r²SCAN predicts that an extra Ru atom in amorphous GeO2 (charge +3, mean over cells' lowest sites) (remark: this method missed its lab check; a learned potential made the glass) has a nearest-neighbor distance of Ru of 1.91 Å.

r²SCAN gives interstitial Ru in amorphous Y2O3 (charge 0, mean over cells' lowest sites) (remark: this method missed its lab check; a learned potential made the glass) a nearest-neighbor distance of Ru of 2.08 Å.